Within r²SCAN+rVV10, a full inhibitor layer of pyridine (bound by pyridine → C5H4N* + H*) on amorphous MoO3 with 4.1 OH per nm² (a model of molybdenum's native oxide) (1.46 nm² cell, 2.0 molecules per nm²) (remark: its electronic state is in doubt; not fully relaxed; one more molecule would fit; one patch of a glass that a learned potential made; sensitive to the site; some protons have moved; this layer may not form) is found to have a mean length of the C-O bonds to the surface of 1.28 Å, a mean Bader charge of a molecule's largest adsorbed fragment of 1.38 e and a change in the cell's dipole moment from the uninhibited surface (positive if its positive end points outward) of 2.11 e Å.